Computed values

compound	symmetry	functional	result
NaSnTeI	P4/nmm	HSE06 with spin-orbit coupling	computed E_g 0.5 eV
Sr2CaMgSn2	P-4m2	r²SCAN+rVV10	cell volume per atom 33 Å3/atom